Q: What does r2SCAN give for Sr2BiInS5 (space group Cmc21)?
A: The atomic volume is 25.4 Å^3/atom.

Q: What does r²SCAN+D4 give for ordered ZnGa0.5Al1.5O4 (space group R-3m)?
A: The atomic volume is 9.6 Å^3/atom.

Q: What does rVV10 give for Pd3TeS5 (space group Cm)?
A: The atomic volume is 20.0 Å^3/atom.

Q: What does PBEsol give for NaZr2PTe2 (space group R-3m)?
A: The atomic volume is 23.6 Å^3/atom.

Q: What does r2SCAN give for Sc2PbSnO6 (space group R3)?
A: The atomic volume is 13.1 Å^3/atom.

Task: estimate the PET-OMAD-S (machine-learned potential) result for Sr3SSe2 (space group P-3m1).
Answer: atomic volume 28.7 Å^3/atom

Task: estimate the PET-OMAD-S (machine-learned potential) result for Cs3K2AgSb2 (space group R-3m) ((0001) plane strained biaxially by -4.5%).
Answer: atomic volume 37.0 Å^3/atom

Q: What does r2SCAN give for Ga3Al2P2Sb3 (space group R3m)?
A: The atomic volume is 25.4 Å^3/atom.

Task: estimate the HISS result for CaZnSi (space group I41md).
Answer: atomic volume 21.5 Å^3/atom

Q: What does rVV10 give for Al2Sn4O11 (space group P-1)?
A: The atomic volume is 13.0 Å^3/atom.

Q: What does PET-OMat-S (machine-learned potential) give for HfGeS2 (space group R-3m)?
A: The atomic volume is 22.5 Å^3/atom.

Q: What does HSE06 give for CuHg2InTe4 (space group Cm)?
A: The atomic volume is 32.9 Å^3/atom.